[r²SCAN] Al2Ga4Ca3 in C2/m: density of states within about 0.2 eV of the Fermi level = 0.342 states/eV per atom